crystal, system, theory, remark, result
bare GaN(000-1)-2×2 surface with Ga adatoms, "reaction B(C2H5)3(g) → B(C2H5)2* + C2H5* (dissociative adsorption; B(C2H5)2 goes to the N rest atom and C2H5 to the Ga adatom) at an adatom and the nearest rest atom (bare Ga and bare N), 1.05 nm² cell", r2SCAN+rVV10, -, transition-state Bader charge of the reacting N atom -1.75 e; transition-state Bader charge of the reacting Ga atom 1.46 e; transition-state Bader charge of the reacting B atom 1.92 e; transition-state Bader charge of the reacting C atom -0.52 e
clean GaAs(110), "reaction AsH3(g) → AsH2* + H* (dissociative adsorption; AsH2 goes to the Ga atom and H to the N atom) at two bonded surface atoms (bare Ga and bare N), 1.35 nm² cell", r2SCAN+rVV10, -, transition-state Bader charge of the reacting N atom -1.47 e; transition-state Bader charge of the reacting Ga atom 1.01 e; transition-state Bader charge of the reacting As atom 0.40 e; transition-state Bader charge of the reacting H atom 0.13 e
"AlN(10-10), otherwise clean", "reaction GaCl2* → GaCl* + Cl* (decomposition of an adsorbed fragment; the group's Cl moves to a surface Al atom that is three or more bonds from its site, and its Ga atom bonds to a surface N atom that is two bonds from its site) at two bonded surface atoms (Al-H and N-GaCl2), 1.23 nm² cell", r2SCAN+rVV10, the surface rearranged as it relaxed; charges from the smooth valence density, transition-state Bader charge of the reacting nitrogen atom -2.20 e; transition-state Bader charge of the reacting aluminum atom 2.36 e; transition-state Bader charge of the reacting gallium atom 1.39 e; transition-state Bader charge of the reacting chlorine atom -0.84 e